First-principles data

ZrPbO3 [Pm-3m], on the lattice of PbTiO3
functional: DFT (PBE)
hole effective mass mh* harmonically averaged over directions: 0.392 mₑ

Cd5HgTe6 [P3m1]
functional: LAK
hole effective mass mh* harmonically averaged over directions: 0.203 mₑ

NbOCl3 [P42/mnm], at 1.5 GPa
functional: DFT-LDA
hole effective mass mh* harmonically averaged over directions: 1.159 mₑ

AlCuTe2, 2D form, +6% uniaxial strain in its plane, at right angles to a shortest lattice vector
functional: DFT (PBEsol)
hole effective mass mh* harmonically averaged over directions: 0.376 mₑ
strain-induced change in total energy: 23.90 meV per atom
uniaxial stress (tension positive): 2.959 N/m

AlSc2InO6 [R3]
functional: DFT (PBE)
hole effective mass mh* harmonically averaged over directions: 1.832 mₑ

InAl3AsSb3 [Cm]
functional: DFT (PBEsol)
hole effective mass mh* harmonically averaged over directions: 0.130 mₑ

SnTi2SiO8 [Pmmm], at 8 GPa
functional: DFT (PBEsol)
hole effective mass mh* harmonically averaged over directions: 1.777 mₑ

Si2GeO6 [C222], +2% biaxial strain in the (001) plane, other dimensions held
functional: DFT-LDA
remark: doubtful
hole effective mass mh* harmonically averaged over directions: 2.801 mₑ
strain-induced change in total energy: 8.143 meV per atom

YScIn2N4 [Pmm2], +1.6% uniaxial strain along [100], other dimensions held
functional: DFT (PBE)
hole effective mass mh* harmonically averaged over directions: 0.722 mₑ
strain-induced change in total energy: 3.167 meV per atom
tension-positive uniaxial stress: 5.077 GPa

GaAl6NAs6 [Imm2]
functional: PBE+D3
hole effective mass mh* harmonically averaged over directions: 0.211 mₑ

ordered In0.375Ga0.625N [Pm]
functional: vdW-DF-C09
hole effective mass mh* harmonically averaged over directions: 0.252 mₑ

SnGeSSe3 [P3m1]
functional: r2SCAN+D3(BJ)
hole effective mass mh* harmonically averaged over directions: 0.436 mₑ

AgCsO [I4/mmm]
functional: r2SCAN meta-GGA
hole effective mass mh* harmonically averaged over directions: 2.708 mₑ

Pb3In2O5F2 [I4/mmm]
functional: r2SCAN meta-GGA
hole effective mass mh* harmonically averaged over directions: 0.776 mₑ

Al3Cu2AgO6 [C2/m], -1.5% biaxial strain in the (001) plane, other dimensions held
functional: DFT (PBEsol)
hole effective mass mh* harmonically averaged over directions: 1.354 mₑ
mean biaxial stress (tension positive): -6.529 GPa

Al3Ga2Sb2As3 [Cm]
functional: BLYP
hole effective mass mh* harmonically averaged over directions: 0.069 mₑ

ordered Sn0.2Si0.8C [P3m1]
functional: GFN1-xTB (tight binding)
hole effective mass mh* harmonically averaged over directions: 1.133 mₑ
polycrystalline shear modulus in the Voigt-Reuss-Hill approximation: 121.8 GPa
E_Hill: 303.6 GPa
elastic stiffness coefficient c11: 399.1 GPa
elastic stiffness coefficient c12: 123.8 GPa

Ge3SiO8 [C2/m]
functional: DFT (PBEsol)
hole effective mass mh* harmonically averaged over directions: 1.269 mₑ

ordered PbS0.2Se0.8 [Immm], +3.6% uniaxial strain along [001]
functional: mBJ
hole effective mass mh* harmonically averaged over directions: 0.175 mₑ

PbHfSr2O6 [Fm-3m], at 1.5 GPa
functional: r2SCAN meta-GGA
remark: doubtful
hole effective mass mh* harmonically averaged over directions: 1.250 mₑ

Al4P3As [Amm2]
functional: DFT (PBEsol)
hole effective mass mh* harmonically averaged over directions: 0.320 mₑ
polycrystalline shear modulus in the Voigt-Reuss-Hill approximation: 44.13 GPa
E_Hill: 112.5 GPa
Poisson's ratio (Hill): 0.274
theoretical Vickers hardness (Hv, empirical model): 6.664 GPa

VOF3 [P2_1/c], +1.5% biaxial strain in the (010) plane
functional: DFT-LDA
hole effective mass mh* harmonically averaged over directions: 6.155 mₑ

BiAlCa2O6 [Fm-3m], at 6 GPa
functional: r2SCAN meta-GGA
remark: doubtful
hole effective mass mh* harmonically averaged over directions: 0.955 mₑ

AuSbSSe [R3m], at 3 GPa
functional: PBEsol+D3
hole effective mass mh* harmonically averaged over directions: 0.572 mₑ

beta-NaS [P63/mmc], +3% biaxial strain in the (0001) plane
functional: DFT (PBE)
remark: doubtful
hole effective mass mh* harmonically averaged over directions: 1.046 mₑ

SbBN2 [P-3m1]
functional: DFT-LDA
remark: doubtful
hole effective mass mh* harmonically averaged over directions: 0.568 mₑ

W3MoS4Se4 [Pm], +0.75% uniaxial strain along [010]
functional: r2SCAN+rVV10
hole effective mass mh* harmonically averaged over directions: 0.718 mₑ

MnCdSe2 [Pm], +1% biaxial strain in the (100) plane
functional: DFT (PBEsol)
remark: doubtful
hole effective mass mh* harmonically averaged over directions: 0.383 mₑ

GaInO3 [R3c], +3% uniaxial strain along [0001]
functional: PBE+D3
remark: doubtful
hole effective mass mh* harmonically averaged over directions: 1.458 mₑ

Ti2N2O [Cmc21]
functional: DFT (PBE)
remark: doubtful
hole effective mass mh* harmonically averaged over directions: 1.826 mₑ

Ge2HfSnO6 [P4/mmm]
functional: DFT (PBEsol)
remark: doubtful
hole effective mass mh* harmonically averaged over directions: 1.555 mₑ

ZnNa2O2 [Ibam]
functional: DFT-LDA
remark: doubtful
hole effective mass mh* harmonically averaged over directions: 1.274 mₑ